First-principles data

| crystal | case | functional | remark | result |
|---|---|---|---|---|
| amorphous SiO2 with 4.1 OH per nm² | O atom (in a molecule with no bond to the surface; bonded to C and Si; one of 2 alike) of intact adsorbed (3-aminopropyl)triethoxysilane, coverage 0.69 per nm² | PBEsol ΔSCF on r2SCAN+rVV10 geometries | its lab check passed, but had no case like this; one small patch, and a learned potential made the glass; the surface is metastable, as it has a lower form | EB(O 1s) (adsorbate-free surface E_vac = 0, calibrated to one experimental line) 537.77 eV; O 1s core-level shift with respect to the substrate line -0.39 eV |
| hydroxylated α-Al2O3 (0001) facet with bridge-bonded OH at a surface concentration of 15.3/nm² | surface O atom (bonded to Al, and to Mo of the adsorbate; 0.6 Å above the adsorbate-free surface's top heavy atom) beside the adsorbed product of the step O-MoF5* + H2O → O-MoF4(OH)* + HF (earlier: MoF6 binds at O-H and loses F as HF), coverage 0.73 per nm² | r2SCAN ΔSCF on r2SCAN+rVV10 geometries | its lab check passed, but had no case like this; the product may have lower forms; less sure, as electrons probably drifted into a level that the hole pulls down | EB(O 1s) (adsorbate-free surface E_vac = 0, calibrated to one experimental line) 536.05 eV; O 1s core-level shift with respect to the substrate line 1.81 eV; ΔBE_final(O 1s) vs. substrate peak -0.92 eV |
| clean (-111) face of HfO2 in the monoclinic phase | surface O atom (bonded to 2 Hf, and to Si of the adsorbate; 0.1 Å above the adsorbate-free surface's top heavy atom) beside reacted SiMe3(NHSiMe3) (split into C3H9Si (on O) and C3H10NSi (on Hf)), coverage 0.76 per nm² | HSE06 ΔSCF on r2SCAN+rVV10 geometries | its lab check passed, but had no case like this; other products may be lower | EB(O 1s) (adsorbate-free surface E_vac = 0, calibrated to one experimental line) 536.24 eV; O 1s core-level shift with respect to the substrate line 0.75 eV |